Computed values

RbCdAuS2 (Pcca), electrons; HSE06 + spin-orbit coupling; Seebeck coefficient α for a doping density of 1e+21/cm³ at room temperature -28 uV/K
In5S5Br (Pmn21), hole carriers; HSE06 + spin-orbit coupling; Seebeck coefficient α for a doping density of 1e+21/cm³ at room temperature 19 uV/K